Q: What does ensemble Monte Carlo (on r2SCAN's valleys corrected by HSE06) give for MgSiN2 (space group Pmc21, orthorhombic) (bands: hse06, direction: fastest, kelvin: 600, field: 100, length: 50)?
A: The maximum electron drift velocity (T = 600 K) is 1.94 10⁷ cm/s, the field E at which electron vd reaches 90% of v_max at 600 K is 340 kV/cm, the electron drift velocity reduction from E_peak to 2E_peak (T = 600 K) is 16 %, the 600 K electron drift velocity under an applied field of 100 kV/cm is 0.84 10⁷ cm/s, the average carrier energy for electrons at 600 K under a 100 kV/cm applied field is 0.093 eV and the electron ⟨v⟩ over the first 50 nm travelled at F = 100 kV/cm and T = 600 K is 0.79 10⁷ cm/s.

Q: What does ensemble Monte Carlo (on r2SCAN's valleys corrected by HSE06, with an input set by hand) give for Mg4ZnO5 (magnesium zinc oxide) (space group I4/m, tetragonal) (bands: hse06, direction: fastest, kelvin: 600, field: 100, length: 50, alpha: 0.15) (remark: with an input chosen by hand, still rising where the simulation ends)?
A: The maximum electron drift velocity (T = 600 K) is 2.00 10⁷ cm/s.

Q: What does ensemble Monte Carlo (on r2SCAN's valleys corrected by HSE06) give for YZnPO (space group R-3m, rhombohedral) (remark: with couplings borrowed from higher states)?
A: The maximum electron drift velocity (T = 600 K) is 0.55 10⁷ cm/s, the field E at which electron vd reaches 90% of v_max at 600 K is 770 kV/cm, the electron mobility parallel to the electric field at 600 K (Monte Carlo) is 11 cm2/V·s, the average carrier energy for electrons at 600 K under a 100 kV/cm applied field is 0.086 eV, the electron ⟨v⟩ over the first 50 nm travelled at F = 100 kV/cm and T = 600 K is 0.11 10⁷ cm/s and the 600 K electron drift velocity under an applied field of 100 kV/cm is 0.11 10⁷ cm/s.